Calculations on N₈SnZr₅ (F4̄3m, no. 216) with HSE06 yield an E_form of -1.33 eV/atom.

Calculations on AlAuLa (P6̄m2, no. 187) with SevenNet-0 (machine-learned potential) yield an E_form of -0.73 eV/atom.